{"formula": "SrPbF6", "sg": "R-3m, No. 166", "xc": "GGA-PBEsol", "remark": "without LO-TO splitting", "top zone-centre optical mode [cm⁻¹]": 533}
{"formula": "ordered CdS0.2Se0.6Te0.2", "sg": "R3m, No. 160", "case": "under 2 GPa", "xc": "HSE", "cell parameter a [angstrom]": 4.309, "c-axis length [angstrom]": 52.92, "mass density [g/cm³]": 5.613, "average nearest-neighbor distance [angstrom]": 2.613, "min. Cd–1NN distance [angstrom]": 2.511, "longest Cd bond length in the first coordination shell [angstrom]": 2.792}
{"formula": "NbPd2Pt", "sg": "P4/mmm", "xc": "HSE", "lowest Γ-point phonon frequency excluding acoustic modes (imaginary reported as negative) [cm⁻¹]": 112.7}
{"formula": "Ge5C", "sg": "I-4m2, No. 119", "xc": "OFR2", "volume [Å³/atom]": 18.6}